With DFT-r2SCAN, we obtain for Rh_Ta in tantalum(V) oxide in Pmmn (doped with 12.5% rhodium) a net spin magnetic moment per cell of 2 μ_B and a largest on-site spin moment of 0.764 μ_B.
Calculations on V_In⁰ in Ag2In2GeO6 in C2/m (33-atom supercell) with r2SCAN+D3(BJ) (remark: doubtful: the moment doesn't fit the electron count, so bands are partly filled on this k-mesh) yield a net spin magnetic moment per cell of 1.39 μ_B and a largest on-site spin moment of 0.197 μ_B.
Calculations on a neutral O vacancy in V2OF4 in P-1 (28-atom cell) with r2SCAN+D3(BJ) yield a net spin magnetic moment per cell of 18 μ_B and a largest on-site spin moment of 2.285 μ_B.
Calculations on Zn substituting for Al (site 1 of 2) in RbAlS2 in C2 (25% Zn) with WC yield a net spin magnetic moment per cell of 1 μ_B and a largest on-site spin moment of 0.176 μ_B.